FeMnZrP2 (I-4m2), point defect Hf_Zr, 1 in 5 / PBEsol / ΔE_sub 0.30 eV
SrZnSb2 (P4/nmm), Y substituting for Sr, 1 in 8 / optB88-vdW (remark: doubtful: it includes the strain energy of another functional's geometry) / ΔE_sub 0.23 eV
NbS2H (R3m), isolated sheet, 1 layer / PBEsol+DMFT / largest local d moment surviving at long times in the paramagnet 0.017 Bohr magnetons / largest unscreened (instantaneous) d-shell local moment 1.650 Bohr magnetons
K2Rb2OBr2 (I4/mmm) / r²SCAN / V/N 33.2 Å^3/atom
(110) Ba4SbBr5 surface (C2/m), 9.5 Å film / PBEsol / valence band maximum below the vacuum level 3.97 eV
Rb6Tl3As2P (C2) / r²SCAN / average nearest-neighbor distance around As (CN = 2) 2.799 Å / average nearest-neighbor distance around P (CN = 2) 2.690 Å
GaZn7Ca2 (P-4m2), neutral point defect V_Zn (site 1 of 5), 30-atom cell / HSE06 / N(E) within ~0.4 eV of E_F 0.357 states/eV per atom
(010) NiFeSe4 surface (P21/c), 11.6 Å film / LDA (remark: doubtful: it includes the strain energy of another functional's geometry) / γ_surf 0.75 J/m2
AgOF (C2/m) / r²SCAN / lattice constant a 4.808 Å / unit cell dimension b 4.802 Å / lattice parameter c 7.603 Å / theoretical density 5.514 g/cc / mean NN distance 1.893 Å / β (conventional cell) 101.3 degrees
(100) CuPd2La2 surface (Immm), 6.8 Å film / HSE06 / theoretical bandgap 0.00 eV
Al2Pd5La (I4/mmm), neutral point defect V_Al, 32-atom cell, from the pure elements / PBEsol (remark: doubtful) / formation energy E_f 2.57 eV
double perovskite strontium copper tungstate / LDA / magnetization M 0.00 μ_B/atom
BaCaZnIn (F-43m) / PBEsol / elastic modulus C44 23.23 GPa / ν_VRH 0.272 / longitudinal sound velocity v_l (polycrystalline) 3.281 km s⁻¹ / polycrystalline transverse sound velocity 1.836 km s⁻¹ / Debye temperature from elastic constants 195.3 K
SnBa2Te3 (P-1) / PBEsol / theoretical maximum gap around the Fermi energy 1.601 eV / theoretical E_LUMO − E_HOMO 1.601 eV
La2Mg6Ge3, (10-10)-oriented film, about 7 Å thick (on the ordered crystal's own axes) / v2-sregTM / N(E) within ~0.2 eV of E_F 0.363 states/eV per atom
CdGeBr4 (C2/m) / HSE12s / theoretical minimum direct band gap 3.570 eV
HfTeSe4, point defect Br_Se (next to 2 Hf and 1 Te) in a sheet, 1 in 24 / HSE06 (remark: doubtful: it includes the strain energy of another functional's geometry) / ΔE_sub 0.31 eV
(100) SnCo8 surface (I4/mmm), 11.3 Å film / PBEsol / γ_surf 2.79 J/m2
NbTa4Ge3 (I4/mcm) / r²SCAN / V/N 16.5 Å^3/atom
Cr2AgScO8 (I-4m2), neutral point defect V_Cr (site 1 of 2), 36-atom cell / PBEsol / total spin moment per cell 2 Bohr magnetons / highest spin magnetic moment among all atomic sites 0.559 Bohr magnetons
(10-10) Cd3SSeTe surface (P63mc), 3.8 Å film / mBEEF / EA 3.76 eV
Pd12Mn3Sb (P4/mmm), neutral point defect V_Mn (site 1 of 2), 32-atom cell / r2SCAN+rVV10 / N(E) within ~0.4 eV of E_F 0.716 states/eV per atom / DOS spin polarization near E_F -9.93 % / total spin moment per cell 25.92 Bohr magnetons / highest spin magnetic moment among all atomic sites 4.312 Bohr magnetons
AlGa3N3As (Pm), point defect Hg_Ga (site 4 of 6), 1 in 12 / r²SCAN (remark: doubtful) / ΔE_sub 1.42 eV
(001) ordered Ta0.2Nb0.8 surface (I4/m), 9.8 Å film / HSE06 / WF 3.49 eV